monoclinic Ga$_{3}$BN$_{2}$Sb$_{2}$ (Pm, #6); r2SCAN+D3(BJ); electronic density of states near the Fermi level (within about 0.2 eV) 0.226 states/eV per atom
tetragonal CrSn$_{3}$ intermetallic (I4/mmm, #139); HISS; electronic density of states near the Fermi level (within about 0.2 eV) 0.379 states/eV per atom; spin polarization near the Fermi level -4.75 %; maximum site-projected spin moment 4.540 μB
TiSnSSe3 (Cm), +2% biaxial strain in the (100) plane, other dimensions held; DFT (LDA); electronic density of states near the Fermi level (within about 0.2 eV) 0.351 states/eV per atom
tetragonal Ti$_{5}$WCo$_{4}$ intermetallic (P4/mmm, #123); DFT (PBEsol); electronic density of states near the Fermi level (within about 0.2 eV) 1.034 states/eV per atom; Hill-averaged shear modulus G$_{H}$ 55.48 GPa; modulus of elasticity (Hill average) 152.0 GPa; C$_{11}$ 253.0 GPa; C$_{12}$ 199.7 GPa; C$_{13}$ 135.2 GPa
tetragonal MgLa$_{2}$Li$_{3}$Al$_{4}$ intermetallic (P$\bar{4}$m2, #115), on the lattice of MgLa2Zn3Al4; DFT (PBEsol); electronic density of states near the Fermi level (within about 0.2 eV) 0.919 states/eV per atom
monoclinic PtNi$_{3}$Ge$_{2}$Si$_{2}$ (Pm, #6); DFT (r2SCAN); electronic density of states near the Fermi level (within about 0.2 eV) 0.292 states/eV per atom
TiWIrCu (Pm), on the lattice of TiWNiCu; DFT (r2SCAN); electronic density of states near the Fermi level (within about 0.2 eV) 0.596 states/eV per atom
tetragonal magnesium copper zinc oxide (MgCuZn$_{2}$O$_{4}$) (I$\bar{4}$2m, #121); PBEsol+U; electronic density of states near the Fermi level (within about 0.2 eV) 0.516 states/eV per atom; spin polarization near the Fermi level -99.99 %; maximum site-projected spin moment 0.565 μB
monoclinic manganese tantalum selenide (MnTaSe$_{3}$) (P2$_{1}$/m, #11), at 1 GPa; r2SCAN+rVV10 (remark: doubtful: this method may have relaxed the cell to another structure than the given one); electronic density of states near the Fermi level (within about 0.2 eV) 0.490 states/eV per atom; maximum site-projected spin moment 4.154 μB
trigonal hafnium tin platinum telluride (HfSnPtTe$_{6}$) (P3m1, #156), at 3 GPa; HSE06+D3(BJ); electronic density of states near the Fermi level (within about 0.2 eV) 0.230 states/eV per atom
cubic Mn$_{2}$CoIn intermetallic (F$\bar{4}$3m, #216); GAM; electronic density of states near the Fermi level (within about 0.2 eV) 1.094 states/eV per atom; ⟨v$_{F}$⟩ 2.758 10⁵ m/s; spin polarization near the Fermi level -48.32 %; maximum site-projected spin moment 4.052 μB
trigonal niobium titanium molybdenum sulfide (NbTiMoS$_{6}$) (P3m1, #156), +1% biaxial strain in the (0001) plane; GFN1-xTB (tight binding) (remark: doubtful: it relaxed to a cell whose proportions differ from the given one's by over 8%); electronic density of states near the Fermi level (within about 0.2 eV) 0.720 states/eV per atom; strain energy 2.000 meV atom⁻¹; average in-plane stress (tensile positive) 1.642 GPa
NaUO4 (R-3m), +1.2% biaxial strain in the (0001) plane; rVV10+SOC; electronic density of states near the Fermi level (within about 0.2 eV) 0.306 states/eV per atom; strain energy 3.388 meV atom⁻¹; average in-plane stress (tensile positive) 3.258 GPa
CoCrCl6 (R-3); AM05 (remark: doubtful: the run may have ended in a false, metastable or unconverged electronic or spin state); electronic density of states near the Fermi level (within about 0.2 eV) 1.089 states/eV per atom; spin polarization near the Fermi level 16.26 %; maximum site-projected spin moment 2.356 μB
NiSi2P3 (Imm2), -1.5% uniaxial strain along [001]; DFT (r2SCAN); electronic density of states near the Fermi level (within about 0.2 eV) 0.237 states/eV per atom; strain energy 1.644 meV atom⁻¹; uniaxial stress σ (positive in tension) -1.901 GPa
rhombohedral AgCu$_{5}$ intermetallic (R32, #155), on the lattice of RhCu5; optB88-vdW; electronic density of states near the Fermi level (within about 0.2 eV) 0.310 states/eV per atom
tetragonal Cs$_{2}$NaNbOF$_{5}$ (I4mm, #107); DFT (r2SCAN); electronic density of states near the Fermi level (within about 0.2 eV) 0.547 states/eV per atom
ZrPd5In (P4/mmm); hybrid DFT (HSE06); electronic density of states near the Fermi level (within about 0.2 eV) 0.173 states/eV per atom; Hill-averaged shear modulus G$_{H}$ 58.72 GPa; modulus of elasticity (Hill average) 154.8 GPa; C$_{11}$ 203.4 GPa; C$_{12}$ 104.0 GPa; C$_{13}$ 120.9 GPa
tetragonal NiAgIr$_{6}$ intermetallic (P4/mmm, #123), on the lattice of PtAgIr6; optB88-vdW; electronic density of states near the Fermi level (within about 0.2 eV) 1.619 states/eV per atom; spin polarization near the Fermi level -17.31 %; maximum site-projected spin moment 0.773 μB
Ca2CrI6 (P-31m), at 1 GPa; r2SCAN+rVV10; electronic density of states near the Fermi level (within about 0.2 eV) 0.517 states/eV per atom; spin polarization near the Fermi level 100 %; maximum site-projected spin moment 3.858 μB
hexagonal tungsten nitride (WN) (P6$_{3}$mc, #186); HSE03; electronic density of states near the Fermi level (within about 0.2 eV) 0.587 states/eV per atom; ⟨v$_{F}$⟩ 4.882 10⁵ m/s
orthorhombic Zr$_{2}$CoNi intermetallic (Amm2, #38); hybrid DFT (HSE06); electronic density of states near the Fermi level (within about 0.2 eV) 0.611 states/eV per atom; ⟨v$_{F}$⟩ 4.744 10⁵ m/s
permingeatite (Cu$_{3}$SbSe$_{4}$), -1.5% biaxial strain in the (110) plane; DFT (PBEsol); electronic density of states near the Fermi level (within about 0.2 eV) 0.322 states/eV per atom; strain energy 3.190 meV atom⁻¹; average in-plane stress (tensile positive) -1.441 GPa
tetragonal MoCuAl$_{2}$ intermetallic (P4/mmm, #123); rSCAN; electronic density of states near the Fermi level (within about 0.2 eV) 0.648 states/eV per atom; ⟨v$_{F}$⟩ 3.222 10⁵ m/s